First-principles data

According to HSE06, Ru$_{5}$Rh (R32, no. 155) (remark: doubtful: it includes the strain energy of another functional's geometry) has a formation energy of 0.0 eV/atom. According to PBEsol, Fe$_{4}$Pt$_{2}$Pd$_{5}$Ni$_{5}$ (Cm, no. 8) has a lattice constant a of 10.42 Å, a lattice constant b of 7.485 Å, a lattice constant c of 5.223 Å and a β of the conventional cell of 91.95 °. At the EAM (force field) level, Pd$_{2}$Ag$_{7}$ (P$\bar{3}$1m, no. 162) (remark: without LO-TO splitting) shows a highest zone-center phonon frequency of 167 cm-1. According to HSE06, the (110) surface of HfCoNiGa (F-43m) (4.2 Å film) (remark: doubtful: it includes the strain energy of another functional's geometry) has a surface energy of 2.1 J/m2.